crystal, symmetry, functional, estimated depth of Eu²⁺'s 5d level below the conduction band [eV]
CaCsF7Th, Amm2, r2SCAN+U ΔSCF estimate, -0.03
PbFCl-type strontium fluoroiodide, -, "r2SCAN+U, at the ground state's structure", 1.19
cubic barium yttrium tantalate, -, "r2SCAN+U, at the ground state's structure", 0.13